formula, space group, theory, bulk elastic modulus [GPa]
Cu₅Al, #216, DFT (PBEsol), 145
YHfCu, #129, DFT (PBEsol), 84
SrCaPt₂Ge₆, #38, PET-OMat-S (machine-learned potential), 77
RbSbTe₂, #166, DFT (PBEsol), 28
Ag₂GaAlS₄, #82, PET-OMAD-S (machine-learned potential), 70
ScPdAs, #216, DFT (r2SCAN), 118
ZrGe₅N₈, #166, PET-MAD-S 1.6+D3(BJ) (machine-learned potential), 225
ordered W₀.₅Mo₀.₅Rh, #47, HISS, 335